{"compound": "cinnabar (HgS)", "space_group": "P3221", "system": "interstitial H", "method": "r2SCAN+rVV10, against HSE06's band edges", "deepest defect transition level, from the nearer of the VBM and CBM [eV]": 0.29, "donor ionization energy [eV]": 0.29, "acceptor ionisation energy (EA − EV) [eV]": 1.92, "formation energy of interstitial H⁺ with the Fermi level at the valence band maximum [eV]": -0.03}
{"compound": "cubic indium monoarsenide", "space_group": "F-43m", "system": "interstitial hydrogen (H_i)", "method": "a hydrogen-like model (on r2SCAN+rVV10's band mass)", "remark": "a hydrogen-like estimate", "deepest defect transition level, from the nearer of the VBM and CBM [eV]": 0.00, "donor ionization energy [eV]": 0.00}
{"compound": "CdI2-type silicon(IV) sulfide", "space_group": "P-3m1", "system": "interstitial copper (Cu_i)", "method": "r2SCAN+rVV10, against HSE06's band edges", "deepest defect transition level, from the nearer of the VBM and CBM [eV]": 0.31}
{"compound": "ordered Ga0.75Al0.25P", "space_group": "P-43m", "system": "gallium-site zinc (Zn_Ga)", "method": "a hydrogen-like model (on r2SCAN's band mass)", "remark": "a hydrogen-like estimate", "deepest defect transition level, from the nearer of the VBM and CBM [eV]": 0.08, "acceptor ionisation energy (EA − EV) [eV]": 0.08}
{"compound": "β-gallia", "system": "gallium-site sodium (Na_Ga)", "method": "r2SCAN, against HSE06's band edges", "deepest defect transition level, from the nearer of the VBM and CBM [eV]": 1.91}
{"compound": "CdSb2", "space_group": "I4122", "system": "interstitial N", "method": "r2SCAN+rVV10, against HSE06's band edges", "deepest defect transition level, from the nearer of the VBM and CBM [eV]": 0.12}
{"compound": "Ga7Te10", "space_group": "R32", "system": "interstitial hydrogen (H_i)", "method": "r2SCAN+rVV10, against HSE06's band edges", "deepest defect transition level, from the nearer of the VBM and CBM [eV]": 0.54, "donor ionization energy [eV]": 0.54, "acceptor ionisation energy (EA − EV) [eV]": 1.05, "formation energy of interstitial H⁺ with the Fermi level at the valence band maximum [eV]": 0.57}
{"compound": "Nd2MgSe4", "space_group": "Fd-3m", "system": "interstitial H", "method": "r2SCAN+rVV10, against HSE06's band edges", "remark": "4f levels left out", "deepest defect transition level, from the nearer of the VBM and CBM [eV]": 0.63, "donor ionization energy [eV]": 0.63, "acceptor ionisation energy (EA − EV) [eV]": 1.20, "formation energy of interstitial H⁺ with the Fermi level at the valence band maximum [eV]": 0.22}